Relaxed structures from a DFT study of these cases:
- the sublimation Ga2(C6H12NO)2(Me)4(s) → Ga2(C6H12NO)2(Me)4(g) (C6H12NO has SMILES CC([O-])=NC(C)(C)C); molecular crystal, hypothetical packing copied from the Al analogue
- the sublimation 1/2 Ga2(C6H12NO)2(Me)4(s) → GaC8H18NO(g) (C6H12NO has SMILES CC([O-])=NC(C)(C)C); molecular crystal, hypothetical packing copied from the Al analogue
- gaseous Ga2(C6H12NO)2(Me)4 in the saturated vapor over solid Ga2(C6H12NO)2(Me)4 (C6H12NO has SMILES CC([O-])=NC(C)(C)C); molecular crystal, hypothetical packing copied from the Al analogue
- gaseous GaC8H18NO in the saturated vapor over solid Ga2(C6H12NO)2(Me)4 (C6H12NO has SMILES CC([O-])=NC(C)(C)C); molecular crystal, hypothetical packing copied from the Al analogue
- gaseous Ga2(C6H12NO)2(Me)4 (C6H12NO has SMILES CC([O-])=NC(C)(C)C); hypothetical packing copied from the Al analogue
- gaseous GaC8H18NO, the monomer of Ga2(C6H12NO)2(Me)4 (C6H12NO has SMILES CC([O-])=NC(C)(C)C); hypothetical packing copied from the Al analogue

They can include metastable forms, forms that only their symmetry keeps from distorting, and reference structures, such as a clean host or a free molecule. Many lattices were held, and may come from another functional.

A free molecule (8 C, 1 Ga, 18 H, 1 N and 1 O atoms), relaxed in rev-vdW-DF2:
29
pbc="F F F"
H -0.112 -0.271 2.999
H -1.901 -0.152 3.071
H -0.917 1.319 2.946
H 2.58 -1.828 1.053
H 1.007 -2.39 0.421
H 1.113 -1.669 2.046
H 3.028 0.739 1.203
H 1.72 1.868 0.759
H 1.602 0.897 2.25
H 1.677 0.754 -1.514
H 1.363 -1.001 -1.648
H 2.923 -0.42 -1.008
H -3.106 -1.419 -2.475
H -2.115 -2.259 -1.25
H -1.405 -1.797 -2.823
H -2.415 2.305 -2.541
H -1.16 2.772 -1.36
H -0.701 2.018 -2.913
O -2.309 0.423 0.628
C -1.123 0.221 1.13
N -0.185 0.024 0.223
C -0.99 0.267 2.625
C 1.501 -1.609 1.019
C 1.937 0.884 1.204
C 1.841 -0.223 -1.032
C 1.256 -0.227 0.388
C -2.102 -1.485 -2.03
C -1.448 2.016 -2.105
Ga -1.56 0.242 -1.265
